Computed values

HSE06 hybrid DFT predicts that a C atom occupying an O lattice site paired with a N atom occupying an O lattice site (C_O–N_O) in monoclinic HfO₂ (charge 0, spin 1/2, on the O site with 4 Hf at a mean 2.20 Å and the O site with 3 Hf at a mean 2.08 Å, about C1 symmetry, nucleus: O with 3 Hf at 2.02 to 2.14 Å, 2.92 Å from the atom with the most spin) (remark: this charge is never the stable one) has an isotropic ¹⁷O hyperfine coupling a of -8.77 MHz, an axial ¹⁷O hyperfine coupling b (A∥ = a + 2b) of -3.84 MHz, a net spin on the atom (in its Voronoi cell) of 0.029 electrons, a net s spin on the atom (in its PAW sphere) of 0.001 electrons and a net p spin on the atom (in its PAW sphere) of 0.017 electrons.
r2SCAN on HSE06 geometries predicts that a B atom occupying a Si lattice site paired with a C atom occupying a Si lattice site (B_Si–C_Si) in alpha-quartz SiO₂ [P3₂21] (charge 0, spin 1/2, about C1 symmetry, nucleus: O with 1 Si at 1.66 Å, with the most spin) (remark: in a test radical the isotropic part was over 25% off the all-electron value) has an isotropic ¹⁷O hyperfine coupling a of -91.5 MHz and an axial ¹⁷O hyperfine coupling b (A∥ = a + 2b) of -134 MHz.
HSE06 hybrid DFT predicts that an As atom occupying an O lattice site (As_O) in α-Al₂O₃ (charge 0, spin 1/2, about C2 symmetry, nucleus: O with 4 Al at 1.88 to 1.98 Å, 2.77 Å from the atom with the most spin, mean of 2 alike) has an isotropic ¹⁷O hyperfine coupling a of -52.3 MHz, an axial ¹⁷O hyperfine coupling b (A∥ = a + 2b) of -9.18 MHz, a quadrupole coupling eQVzz/h of ¹⁷O of 2.04 MHz, a field-gradient asymmetry η of 0.53, a net spin on the atom (in its Voronoi cell) of 0.069 electrons and a net s spin on the atom (in its PAW sphere) of 0.006 electrons.